Calculated properties

BEEF-vdW gives LuKTe<sub>2</sub> (space group R-3m, rhombohedral) a heat of formation of -1.34 eV per atom.

HSE06 gives Ni4Sn (space group R-3m) (on the lattice of Cu4Sn) (remark: doubtful: the cell isn't fully relaxed) a computed energy band gap of 0.00 eV.